| Crystal | Space group | System | Theory | Remark | Result | lab value |
|---|---|---|---|---|---|---|
| Au2Zn3 | P-3m1 | - | r2SCAN+D3(BJ) | - | enthalpy of formation -0.19 eV atom⁻¹ | - |
| C | Fd-3m | Be substituting for C, 1 in 54 | DSH | doubtful: the moment doesn't fit the electron count, so bands are partly filled on this k-mesh | calculated maximum gap around the Fermi energy 3.552 eV; calculated ε(lowest unoccupied) − ε(highest occupied) 0.000 eV; total magnetic moment per cell 1.748 μ_B; largest on-site spin moment 0.286 μ_B | undoped C (diamond, Fd-3m): band gap = 5.4 eV (0 K) |
| Hf5Rh4Ru(110) | P4/mmm | 9.3 Å thick film | HSE06 | - | WF 4.11 eV | - |
| Cr3Si-type NiV3 | - | Zr substitutional on vanadium (Zr_V), 1 out of 24 | r2SCAN+SOC | - | average DOS within approximately ±0.4 eV of the Fermi level 1.214 states/eV per atom | - |